Computed values

monoclinic Ni4Pd3Pt2Fe3 (P2/m), Co atom occupying a Pt lattice site, site fraction 1/4 by GGA-PBEsol → near-Fermi-level density of states (DOS, window half-width ≈ 0.4 eV) 0.867 states/eV per atom, spin polarization P close to the Fermi level -52.52 %, total spin moment per cell 28.71 Bohr magnetons, largest atomic spin magnetic moment 3.072 Bohr magnetons
KCu4Se3 (P4/mmm), neutral Cu vacancy, 32-atom cell by GGA-PBEsol → near-Fermi-level density of states (DOS, window half-width ≈ 0.4 eV) 0.523 states/eV per atom
orthorhombic NiIrGe2 (Pmn2_1), (1 0 0) surface, film thickness 7.2 Å by GGA-PBE → near-Fermi-level density of states (DOS, window half-width ≈ 0.4 eV) 0.565 states/eV per atom
zinc-blende gadolinium monoxide, La atom occupying a Gd lattice site, site fraction 1/16 by GGA-PBEsol → near-Fermi-level density of states (DOS, window half-width ≈ 0.4 eV) 1.821 states/eV per atom, spin polarization P close to the Fermi level -62.80 %, total spin moment per cell 113.4 Bohr magnetons, largest atomic spin magnetic moment 6.800 Bohr magnetons
hexagonal MoNbS2Se2 (P-6m2) by LAK → near-Fermi-level density of states (DOS, window half-width ≈ 0.4 eV) 0.473 states/eV per atom
rock-salt LaTe (Fm-3m), I substituting for Te, 1 in 16 by GGA-PBEsol → near-Fermi-level density of states (DOS, window half-width ≈ 0.4 eV) 0.681 states/eV per atom
ZrNbO4 (P-4m2), neutral O vacancy (4-fold site), 24-atom cell by GGA-PBEsol (remark: doubtful) → near-Fermi-level density of states (DOS, window half-width ≈ 0.4 eV) 0.383 states/eV per atom
orthorhombic Al4TaTi (Amm2), neutral Ta monovacancy, 36-atom simulation cell by r²SCAN → near-Fermi-level density of states (DOS, window half-width ≈ 0.4 eV) 0.389 states/eV per atom